Calculated properties

Calculations on one added atom of antimony in CoSi$_2$ (Fm$\bar{3}$m) (Si-site kick-out, with the displaced Si kept in the cell) with DFT (PBEsol) (remark: not checked against measurements; a lower pair with a displaced host atom isn't counted; probably only metastable against splitting into two defects) yield a formation energy relative to that of Sb's most stable site (extreme Co-rich limit, where a native defect costs no energy) of 1.75 eV, a formation energy relative to that of Sb's most stable site (extreme Si-rich limit, where a native defect costs no energy) of 1.32 eV and a formation energy relative to that of Sb's most stable site (chemical potentials midway between their two extremes) of 1.53 eV.